Task: estimate the DFT (r2SCAN) result for CGe₄HfSi₄ (R3m).
Answer: formation energy 0.36 eV/atom

Task: estimate the DFT-PBE result for Ca4ZnO5 (I4/m).
Answer: formation energy -2.60 eV/atom

Task: estimate the LDA+SOC result for B₄N₃Sb (Amm2) (remark: doubtful: it includes the strain energy of another functional's geometry).
Answer: formation energy -0.05 eV/atom

Task: estimate the PBE+D3(BJ) result for HfSe₆TaV (P3m1).
Answer: formation energy -0.90 eV/atom